First-principles data

The (11-20) surface of KN3 (R-3m) (8.3 Å film) was studied in HSE06, where its calculated minimum direct energy gap equals 4.857 eV.
Within BEEF-vdW, a neutral Tl vacancy (site 1 of 2) in FrTl3I4 (Cmmm) (32-atom cell) is found to have a net magnetic moment of the simulation cell (spin only) of 0.972 μB and a maximum site-projected spin moment of 0.082 μB.